DFT results

We ran DD-r2SCAN + one-dimensional multiphonon theory with HSE06 coupling on the Ta_Hf defect in monoclinic HfO2 (P21/c) (spin state with total moment 0 μB for defect charge +1 and 1 μB for defect charge 0) (remark: near or past the s-wave limit, so it only shows fast capture; such values missed their lab check badly, and real capture can be far faster) and found that its direct multiphonon capture cross-section at 300 K (electron capture at charge +1) is 1e-14 cm².